Ga₄InAuSe₈ in #111 was studied in DFT-PBEsol, where its K0 equals 40 GPa.
SnInCuSe₄ in #74 was studied in MACE-MPA-0 (machine-learned potential), where its K0 equals 53 GPa.
Within GFN1-xTB (tight binding), Al₄GaBP₆ in #156 is found to have a K0 of 79 GPa.
Within MACE-MPA-0 (machine-learned potential), Au₅Co in #123 is found to have a K0 of 139 GPa.
CeIrCoSi2 in C2 was studied in MACE-MPA-0 (machine-learned potential), where its K0 equals 143 GPa.
Cu₅Ir in #123 was studied in PET-OMAD-S (machine-learned potential), where its K0 equals 181 GPa.
Within rVV10, VZr₂S₂Se₄ in #156 is found to have a K0 of 37 GPa.
Sn₂Hf₃ in #127 was studied in SevenNet-l3i5 (machine-learned potential), where its K0 equals 118 GPa.